DFT results

TiHf2O6 (C222), Ag substituting for Hf, 25% Ag by PBEsol => calculated largest energy gap near the Fermi level 2.186 eV, calculated energy separation between the highest filled and lowest empty states 0.045 eV
wolframite-type WZnO<sub>4</sub> (001), thickness t = 5.0 Å by PBE => specific surface energy 0.4 J/m2